Task: estimate the RPBE on rescaled r²SCAN geometries result for one additional H atom incorporated in an amorphous Ta50Si20N30 matrix (1 cell, minimum-energy site, neighbor distances d(Ta) = 1.88, 1.91, 1.95 Å, excl. ZPE) (remark: not checked against measurements; a learned potential made the glass).
Answer: absorption energy per atom at the most stable site relative to H2 gas -0.08 eV

Q: What does r²SCAN molecular dynamics give for a recoiling B atom in BN (F-43m) (bonded to 4 N, 184-atom cell at 0 K, kicked along [0.34 0.92 -1], 49° from pointing at a bonded neighbour, on a line that passes 0.6 Å from the B atom 2.5 Å ahead, one trajectory after a recoil of 74 eV)?
A: The kinetic energy of the primary knock-on atom at 2.17 fs is 67.30 eV, the kinetic energy of the primary knock-on atom at 3.13 fs is 63.20 eV, the kinetic energy of the primary knock-on atom at 4.45 fs is 55.56 eV, the kinetic energy of the primary knock-on atom at 6.97 fs is 37.17 eV, the kinetic energy of the primary knock-on atom at 10 fs is 34.94 eV and the kinetic energy of the primary knock-on atom at 15.13 fs is 1.96 eV.

Q: What does r²SCAN+rVV10 give for the reaction SiCl3* → SiCl2* + Cl* (further dissociation; following Si2Cl6 → SiCl3* + SiCl3*; the grafted Si is bonded to no atom of the surface; SiCl3 = trichlorosilyl) on clean (100) surface of TiN (periodic surface cell, 1.16 nm²) (remark: not checked against measurements; its electronic state is in doubt)?
A: The energy change of the reaction is -0.02 eV.

Q: What does r2SCAN give for an In atom (bonded to 5 O at 2.06 to 2.17 Å) in amorphous InGaZnO_x (In/Ga/Zn molar ratio 3/2/1) (pristine structure from quench run 3) (remark: such values missed their lab check, which had only other elements; a learned potential made the glass)?
A: The nuclear quadrupole interaction constant C_Q(¹¹⁵In) is 148 MHz and the electric-field-gradient (EFG) asymmetry η is 0.63.

Q: What does PBEsol ΔSCF on r²SCAN+rVV10 geometries give for an O atom (bonded to C, and to Ru of the surface; one of 3 alike) of intact adsorbed Co(CO)3(NO) on Ru(0001)-(2×2) with 0.25 ML of O in hcp sites (areal coverage of 0.99 per square nanometer) (remark: its lab check passed, but had no case like this)?
A: The binding energy of the O 1s photoemission line (zero at the Fermi level, calibrated using one measured line) is 531.13 eV.

Q: What does HSE06 on r²SCAN geometries give for an O atom (bonded to 1 In and 2 Ga; 3.47 Å from the defect) at an O vacancy holding one H (charge -1; as H on metal; the missing O was bonded to 1 In, 2 Ga and 1 Zn; nearest metals Ga at 1.5 Å, Zn at 1.7 Å, In at 2.4 Å, Ga at 2.5 Å and Ga at 2.9 Å) in amorphous form of InGaZnO4 (remark: such values missed their lab check; a learned potential made the glass; it may ionize in a larger cell; metals trap two of the electrons, and in HSE06 such forms are almost never as stable as charge +1)?
A: The ¹⁷O quadrupolar coupling constant C_Q is 4.57 MHz.

Q: What does LDA give for perovskite BaTiO3 with 2 Sr for Ba and 2 Zr for Ti in 8 formula units (one quasi-random cell, stress-free) (remark: not checked against measurements)?
A: The energy of formation from the perovskites, 0.75 BaTiO3 + 0.25 SrZrO3 is 38.5 meV per formula unit.

Q: What does optB88-vdW//rev-vdW-DF2 give for the dissociation of adsorbed HfH(NH2) into adsorbed Hf(NH2) and H on the Hf/N-terminated HfN(100) surface (remark: this method puts whole depositions too far uphill)?
A: The ΔEr (each adsorbed species calculated separately) is 0.94 eV.

Task: estimate the HSE06 result for a Sn-on-Si substitution adjacent to Na in an interstitial position in α-quartz SiO2 (charge 0, spin 1/2, about C1 symmetry, nucleus: O with 1 Si at 1.59 Å, 1 Sn at 2.03 Å and 1 Na at 2.34 Å, 2.03 Å from the atom with the most spin).
Answer: ¹⁷O principal hyperfine coupling constant (smallest in magnitude) -9.88 MHz, ¹⁷O principal hyperfine coupling constant (middle by magnitude) -10.0 MHz, ¹⁷O A-tensor eigenvalue of largest magnitude -20.7 MHz and core-polarisation term of the isotropic ¹⁷O HFCC 2.36 MHz

Q: What does r²SCAN+rVV10 give for one Ne atom in amorphous TiSi2O6 (at one cell's bottleneck, in a ring of 3 Ti, 3 Si and 6 O atoms, centred 2.17 Å from the nearest atom of the undisturbed glass, closest contact Ne to O 2.45 Å, at the transition state) (remark: a learned potential made the glass)?
A: The Bader atomic charge Q(Ne) is -0.04 e, the maximum atomic displacement of the glass is 0.32 Å and the E_strain (glass) is 0.18 eV.

Q: What does transition-state theory on PBEsol with r²SCAN+rVV10's prefactor give for an isolated Pd adatom on Au(100) (remark: the same calculation in r2SCAN+rVV10 missed its lab check on barriers)?
A: The k_hop per path along the easiest direction (T = 25 °C) is 3.5e-05 s⁻¹, the k_hop per path along the easiest direction (T = 100 °C) is 0.088 s⁻¹, the k_hop per path along the easiest direction (T = 250 °C) is 680 s⁻¹ and the k_hop per path along the easiest direction (T = 400 °C) is 96000 s⁻¹.

Task: estimate the r2SCAN result for Zn on Mo's site in MoC (P-6m2).
Answer: partial charge on zinc from Bader analysis 0.77 e, magnetic moment on the Zn atom 0 Bohr magnetons, relaxation volume ΔV_rel 0.4 Å3, nearest Zn–C separation 2.30 Å and nearest Zn–Mo separation 2.76 Å

Q: What does ωB97M-V//ωB97X-D3(BJ) give for an intermediate of the gas-phase ligand exchange ScCp2Cl + Al(CH3)3 → Sc(CH3)CpCl + Al(CH3)2Cp (singlet, with both the old and the new bonds) (remark: not checked against measurements)?
A: The relative enthalpy ΔH at 298 K (isolated reactants taken as zero) is -32.8 kJ mol⁻¹.

Q: What does r²SCAN+rVV10 give for a surface Zn atom (bonded to 4 O; 1.3 Å below the adsorbate-free surface's top heavy atom; one of 3 alike) beside reacted HCOOH (split into OH (on Zn) and CHO (on O and Zn)) on hydroxylated wurtzite ZnO(0001) (5.6 bridging OH/nm²) (areal coverage of 0.92 per square nanometer) (remark: the slab has an unscreened polarization field; other products may be lower)?
A: The shortest Zn–O bond length is 1.94 Å and the longest Zn-O bond distance is 2.06 Å.

Task: estimate the DLPNO-CCSD(T)/CBS//B3LYP-D4 plus ωB97M-V/SMD solvation result for the aqueous cleavage of the Si-O bond of Si(OH)2F-OH by HO2⁻ (keeping its O-O bond) (3 additional explicit H₂O, etchant at 1 mol L⁻¹, associative reaction path) (remark: this method missed its lab check; the change with temperature is unreliable).
Answer: base-10 logarithm of the per-bond Eyring rate in s⁻¹ at 80 °C and an etchant concentration of 1 mol L⁻¹ 3.6

Task: estimate the r²SCAN on HSE06 geometries result for a N-on-O substitution adjacent to a Sr-on-Zr substitution in m-ZrO2 (charge +2, spin 1/2, on the O site with 3 Zr at a mean 2.09 Å, about C1 symmetry, nucleus: O with 1 N at 1.36 Å and 3 Zr at 2.26 to 2.42 Å, 1.36 Å from the atom with the most spin) (remark: in a test radical the isotropic part was over 25% off the all-electron value).
Answer: a_iso(¹⁷O) -21.1 MHz and ¹⁷O anisotropic HFCC A_aniso (A∥ = A_iso + 2A_aniso) -22.2 MHz

Q: What does r2SCAN give for Zr at the Σ3 (112)[1-10] symmetric tilt grain boundary in fcc Al (one solute atom per 0.78 nm²) (remark: not checked against measurements; may depend on the cell's size)?
A: The FS segregation energy with the solute in its most stable site on either fracture surface, substitutional site in bulk Al as zero (negative = bound) is 0.09 eV.

Task: estimate the RPBE result for migration of the complex of substitutional S and a vacancy on Ru sites along the Σ3 (112) symmetric tilt grain boundary about [1-10] in CsCl-structured RuAl (remark: not checked against measurements; the defect's lowest form includes an antisite, and might come apart; a path might leave an antisite behind).
Answer: migration energy along [1-10] 2.20 eV, migration energy along [11-1] 2.41 eV, lowest activation energy for migration along the boundary minus that in the bulk 0.24 eV and migration barrier in the easiest direction minus the bulk's, plus the segregation energy -0.46 eV

Q: What does r²SCAN+rVV10 on r²SCAN geometries give for an excess Ag atom dissolved in OSG (SiCOH) with 1 methyl : 3 Si (q = -1 e, Fermi level in mid-gap, arithmetic mean over the global-minimum sites of the cells) (remark: not checked against measurements; the glass is a bond-switching model)?
A: The solution energy relative to bulk Ag is 4.33 eV and the solution energy relative to a free silver atom is 1.16 eV.

Task: estimate the r2SCAN result for a Zn atom (bonded to 4 O; 3.56 Å from the defect) at an O vacancy with one H 2.6 Å away (charge +1; as H on metal; the missing O was bonded to 1 In and 3 Zn; the metals nearest to the vacant site are Zn at 2.4 Å, Zn at 2.6 Å, Zn at 2.7 Å, In at 2.9 Å and Zn at 3.1 Å) in amorphous InZnO_x (In/Zn = 1/5) (remark: such values missed their lab check; a learned potential made the glass; includes a lasting rearrangement of the glass).
Answer: ⁶⁷Zn quadrupole coupling constant (C_Q) 14.2 MHz and electric-field-gradient (EFG) asymmetry η 0.29

Q: What does TASK on r²SCAN+rVV10 geometries give for γ-polytype InSe (R3m) where Ge occupies 3.12% of the In sites, dopant density 5.3 × 10²⁰ cm⁻³ (bulk, neutral dopants in a periodic supercell, site with 3 Se and 1 In neighbors above the layer midplane (along z), pristine r2SCAN+rVV10 lattice constants, 3m site symmetry, SOC neglected) (remark: not checked against measurements; another form is close in energy, and other methods may prefer it; one dopant per cell can't show mixed charge states)?
A: The number of mobile carriers per dopant in the bands of the host is 0.00.

Task: estimate the optB88-vdW//rev-vdW-DF2 result for CH3 adsorbed on CH3-covered Rh(211) (initial coverage 7.5 per nm²) (cell cross-section 1.07 nm^2) (remark: the same calculation in rev-vdW-DF2 missed its lab check on clean surfaces).
Answer: binding energy to the surface (negative if bound) -1.23 eV and adsorption energy penalty vs. the clean surface (positive = weaker binding) 1.11 eV

Task: estimate the r²SCAN ΔSCF on HSE06 geometries result for a Si atom (bonded to 3 Si at 2.33 to 2.34 Å and 1 Ge at 2.39 Å; 2.9 Å from the defect's centre; 7.8 Å into the Si0.75Ge0.25 from the interface) at interstitial H (charge +1; 8.1 Å into the Si0.75Ge0.25 from the interface) in a stack of film of SiO2 on (001) Si0.75Ge0.25 fully strained to Si (remark: atoms' shifts narrowly missed their lab check; one small model of the interface; the alloy is an ordered stand-in; the frozen core made Si's shifts 12% too large in test molecules).
Answer: Si 2p XPS peak shift towards higher binding energy from the mean peak position inside defect-free Si0.75Ge0.25 0.30 eV

Q: What does ωB97M-V/C-PCM//B3LYP-D4 give for H3O⁺-assisted Si–O bond cleavage by H3PO4 in the low-k organosilicate cluster model Si(OSiH3)2(CH3)-OSiH3 in aqueous solution (1 M pre-complexed etchant, +3 explicit H2O, direct reaction, no adduct formed) (remark: this method missed its lab check; the change with temperature is unreliable)?
A: The log10 of the pseudo-first-order Eyring rate constant per bond in s⁻¹ at 80 °C and 1 mol/L preassociated etchant is -2.2 and the log10 of the pseudo-first-order Eyring rate constant per bond in s⁻¹ at 160 °C and 1 mol/L preassociated etchant is -1.4.